Calculated properties

Q: What does r2SCAN+rVV10 give for an I atom (in ISi; bonded to Si) of reacted SiI4 (split into ISi (on Cu) and 3 × I (on Cu)) on bare Cu(111) surface (adsorption density 1.14 nm⁻²) (remark: other products may be lower)?
A: The r(I-Si) is 2.44 Å and the vertical distance above the highest heavy atom of the adsorbate-free surface is 4.1 Å.